compound, symmetry, method, formation energy [eV per atom]
Ti4As5, "I4/m, tetragonal", PET-OMat-S (machine-learned potential), -0.75
Y4SbS3, "I4/mmm, tetragonal", PET-MAD-S 1.6 (machine-learned potential), -2.02
In3AlN3P, P3m1, RPA@r2SCAN, -0.25
K2HSCl, "P2_1/m, monoclinic", LDA, -1.48
Mg2AlGa3O8, "Cm, monoclinic", HSE06, -2.34
Sr3Ti2SnO9, "P-3m1, trigonal", PBEsol, -2.96
Nb2Pd3, "Immm, orthorhombic", r²SCAN, -0.36
Zr2V3Ir, "R-3m, rhombohedral", HSE06, -0.52
HfNbCS, "P-6m2, hexagonal", PET-MAD-S 1.6 (machine-learned potential), -1.27
Y2SH4, "R-3m, rhombohedral", HSE06, -1.16
NbNi2, "Immm, orthorhombic", MS-PBEl, -0.23
TaNbPt3, "Cmcm, orthorhombic", PBEsol, -0.64
ScZr2Al, "P4/mmm, tetragonal", PBEsol, -0.21
W2TiC3, I4/mmm, vdW-DF2, -0.21
B19 TiPt, "Pmma, orthorhombic", HSE06, -1.05
Zr6PtCu, Pm-3, PBEsol, -0.30